Formula; Space group; Functional; Remark; Result
ZrCu4Ga; F-43m; DFT (r2SCAN); -; "shortest Cu–Cu distance 2.44 Å; minimum Cu–Ga interatomic distance 2.86 Å; minimum Zr–Cu interatomic distance 2.86 Å"
NiCu2Zn9; P-1; DFT (r2SCAN); -; DOS at E_F 0.24 per eV per atom
Zr3Mn2Pd; P4/mmm; DFT (r2SCAN); -; "G 36.7 GPa; modulus of elasticity in tension 97.7 GPa; ν 0.33; ρ 7.21 g/cm3; bulk modulus (K) 95.4 GPa; universal anisotropy 2.4"
K2Pu2O7; C2/c; hybrid DFT (HSE06); -; computed bandgap energy 2.03 eV
Tl3Cr2PaS6; C2/m; DFT (r2SCAN); -; "mean Bader charge on thallium atoms 0.36 e; mean Bader charge on chromium atoms 1.36 e; mean Bader charge on protactinium atoms 2.31 e; mean Bader charge on sulfur atoms -1.02 e"
Sr3IrGa; Pmmn; DFT (r2SCAN); metallic, and in good metals electrons carry most of the heat; "Pugh's ductility index (B/G) 2.20; longitudinal sound velocity v_L 2.70 km/s; sound velocity v_T (shear mode) 1.44 km/s; average sound velocity 1.60 km/s; Debye characteristic temperature 151 K; theoretical minimum κ_L 0.31 W/m·K"
BaCu2AlS4; I222; DFT (r2SCAN); -; "average Bader volume per Ba atom 25.7 Å³; average Bader volume per Cu atom 15.1 Å³; average Bader volume per Al atom 5.1 Å³; average Bader volume per S atom 29.1 Å³"
K2Sc2Bi2S; I4/mmm; r2SCAN+rVV10; -; average volume per atom 30.9 Å³/atom
Rb3MnNp2Te6; C2/m; r2SCAN+rVV10; -; "orbital-resolved DOS at E_F for Mn 3d (eV⁻¹ per Mn atom) 0.071; orbital-resolved DOS at E_F for Np 6d (eV⁻¹ per Np atom) 0.054; orbital-resolved DOS at E_F for Np 5f (eV⁻¹ per Np atom) 0.56; orbital-resolved DOS at E_F for Te 5s (eV⁻¹ per Te atom) 0.003; orbital-resolved DOS at E_F for Te 5p (eV⁻¹ per Te atom) 0.22"
Sc4Sn2CN; P-3m1; DFT (r2SCAN); -; average volume per atom 17.6 Å³/atom
Y2MgPd; P4/mmm; DFT (r2SCAN); -; "plasma frequency 3.89 eV; square root of the mean-square Fermi velocity 4.96 ×10⁵ m/s; resistivity–mean free path product (ρλ) 16.7 ×10⁻¹⁶ Ω m²; lowest Drude plasma frequency 3.24 eV; ħω_p (max) 4.17 eV; product of bulk resistivity and mean free path (ρ_0λ) along the optimal axis 14.9 ×10⁻¹⁶ Ω m²"
KCrAs2O7; P-1; r2SCAN+U; -; magnetic moment per atom 0.00 μB/atom